{"formula": "monoclinic ZrO2", "case": "lanthanum–yttrium complex (La_Zr–Y_Zr), charge -1, spin 1/2, about C1 symmetry, nucleus: Zr with 7 O at 2.02 to 2.37 Å, 2.08 Å from the atom with the most spin", "xc": "HSE06", "remark": "this charge is never the stable one", "⁹¹Zr quadrupole coupling constant CQ [MHz]": -45.9, "electric field gradient asymmetry parameter": 0.35, "spin-up minus spin-down electron count in the atom's Voronoi cell [electrons]": -0.017, "local s-channel spin population (PAW-sphere projection) [electrons]": -0.003, "Nd↑ − Nd↓ in the atom's PAW sphere [electrons]": -0.014}